vdW-DF2 predicts that Sb substituting for S (site 1 of 6) in NbWMoS6 [P3m1] (1 in 24) has a density of states within about 0.4 eV of the Fermi level of 0.243 states/eV per atom. HSEsol gives a gold dopant on a nickel site (Au_Ni) (4-fold site) in Ni₅B₃ [Fmmm, #69] (1/20 substitution) a density of states within about 0.4 eV of the Fermi level of 0.309 states/eV per atom. HISS predicts that a neutral gold self-interstitial (Auᵢ) in SrAu₂AgZn₂ [P3̄m1, #164] (supercell of 36 atoms) has a density of states within about 0.4 eV of the Fermi level of 0.324 states/eV per atom. HISS gives a palladium dopant on a copper site (Pd_Cu) (site 3 of 4) in MgY₃Cu₈ [Cm, #8] (1/24 substitution) a density of states within about 0.4 eV of the Fermi level of 0.451 states/eV per atom. r²SCAN gives a beryllium dopant on an aluminum site (Be_Al) in Nb₂AlC MAX phase [P6₃/mmc, #194] (1/8 substitution) a density of states within about 0.4 eV of the Fermi level of 0.346 states/eV per atom. GGA-PBEsol gives Hf₃Zr₂TaN₆ [P3m1, #156] a density of states within about 0.4 eV of the Fermi level of 0.278 states/eV per atom, a shear modulus (Hill average) of 171.7 GPa, a Young's modulus (Hill average) of 429.2 GPa, an elastic constant C11 of 546.0 GPa, an elastic constant C12 of 152.2 GPa and an elastic constant C13 of 153.7 GPa. EV93 gives SrPd₃P [C2/m, #12] a density of states within about 0.4 eV of the Fermi level of 0.422 states/eV per atom. DFT-LDA gives a platinum dopant on a nickel site (Pt_Ni) in ScNi₆Si₆ [P6/mmm, #191] (doped with 16.7% platinum) a density of states within about 0.4 eV of the Fermi level of 0.463 states/eV per atom. rVV10 gives a chlorine dopant on a selenium site (Cl_Se) (site 2 of 3) in ZrMoSe₃Te [P3m1, #156] (1/12 substitution) a density of states within about 0.4 eV of the Fermi level of 0.651 states/eV per atom. TM predicts that Ba₂Mg₆Ga₃ [P31m, #157] has a density of states within about 0.4 eV of the Fermi level of 0.684 states/eV per atom. DFT-LDA predicts that L12 NbRu3 [Pm-3m] has a density of states within about 0.4 eV of the Fermi level of 1.096 states/eV per atom. PBEsol+SOC predicts that Mg₂ZnNiO₄ [Pm, #6] has a density of states within about 0.4 eV of the Fermi level of 0.284 states/eV per atom, a largest spin moment on one atom of 1.506 μB and a largest orbital moment on one atom, in size of 0.200 μB. SOGGA predicts that ZrCo2BSi [I4mm] has a density of states within about 0.4 eV of the Fermi level of 0.539 states/eV per atom. vdW-DF2 gives BaPd₅Au₇ [C2, #5] a density of states within about 0.4 eV of the Fermi level of 0.487 states/eV per atom. r²SCAN+D3(BJ) predicts that a silicon dopant on a carbon site (Si_C) (next to 3 Ti and 3 V) in Ti₅V₃C₂N₂ [Cm, #8] (1/4 substitution) has a density of states within about 0.4 eV of the Fermi level of 0.643 states/eV per atom. SCAN+rVV10 gives a neutral tin-site vacancy (V_Sn) (site 2 of 3) in Sn₃Ge₅ [Pmm2, #25] (supercell of 32 atoms) a density of states within about 0.4 eV of the Fermi level of 0.222 states/eV per atom. DFT-LDA predicts that Y₃Sc₃RhPb₂ [P6̄2m, #189] (remark: doubtful: the average over energy may be far from the value at the Fermi level itself, and can even change the other way) has a density of states within about 0.4 eV of the Fermi level of 1.183 states/eV per atom. AM05 gives an antimony dopant on a hafnium site (Sb_Hf) in Hf₂S [P6₃/mmc, #194] (1/16 substitution) a density of states within about 0.4 eV of the Fermi level of 0.505 states/eV per atom. GGA-PBEsol predicts that Ti₄AgAl₅ [P4/mmm, #123] has a density of states within about 0.4 eV of the Fermi level of 0.739 states/eV per atom. r²SCAN+rVV10 predicts that a nickel dopant on a ruthenium site (Ni_Ru) in WMoRu₃Co₃ [P6̄m2, #187] (1/9 substitution) has a density of states within about 0.4 eV of the Fermi level of 0.778 states/eV per atom. PBEsol+SOC gives an indium dopant on a platinum site (In_Pt) in fct CoPt (doped with 25% indium) a density of states within about 0.4 eV of the Fermi level of 1.353 states/eV per atom, a net spin moment of the cell of 7.228 μB, a largest spin moment on one atom of 1.659 μB and a largest orbital moment on one atom, in size of 0.101 μB. HSE gives TaWMo2N4 [P-3m1] a density of states within about 0.4 eV of the Fermi level of 0.290 states/eV per atom. DFT-LDA gives a carbon dopant on a nitrogen site (C_N) (site 2 of 7) in Zr₂Ti₄VN₇ [Imm2, #44] (doped with 14.3% carbon) a density of states within about 0.4 eV of the Fermi level of 0.448 states/eV per atom. GGA-PBEsol predicts that Sr4CaB3PN5 [P4/mmm] (close pair) has a density of states within about 0.4 eV of the Fermi level of 0.287 states/eV per atom. mBEEF predicts that a gold dopant on a copper site (Au_Cu) in NbPtCu₄ [F4̄3m, #216] (1/16 substitution) has a density of states within about 0.4 eV of the Fermi level of 0.466 states/eV per atom. DFT-LDA gives pyrite IrO₂ a density of states within about 0.4 eV of the Fermi level of 0.624 states/eV per atom. GGA-PBEsol gives C substituting for Co (site 2 of 5) in FeCo9 [P-6m2] (2.78% C) a density of states within about 0.4 eV of the Fermi level of 1.129 states/eV per atom, a spin polarisation near the Fermi level of -34.34 %, a net spin moment of the cell of 61.83 μB and a largest spin moment on one atom of 2.216 μB. GGA-PBEsol gives K₂InTiCl₆ [R3̄, #148] a density of states within about 0.4 eV of the Fermi level of 0.407 states/eV per atom, a spin polarisation near the Fermi level of 96.72 %, a shear modulus (Hill average) of 4.88 GPa, a Young's modulus (Hill average) of 13.45 GPa, an elastic constant C11 of 33.64 GPa and an elastic constant C12 of 19.99 GPa. rVV10 gives I substituting for Se (site 2 of 4) in 4Hc-TaSe2 [P63mc] (1 in 24) a density of states within about 0.4 eV of the Fermi level of 0.675 states/eV per atom. GAM gives a phosphorus dopant on a selenium site (P_Se) in a sheet of PtTa₂S₄Se₂ (1/10 substitution) a density of states within about 0.4 eV of the Fermi level of 0.144 states/eV per atom. DFT-LDA gives TiSnS₄ [P2₁/c, #14] a density of states within about 0.4 eV of the Fermi level of 0.421 states/eV per atom. r²SCAN predicts that TiCo2Al2 [I4/mmm] has a density of states within about 0.4 eV of the Fermi level of 0.780 states/eV per atom, a spin polarisation near the Fermi level of -40.79 % and a largest spin moment on one atom of 1.615 μB.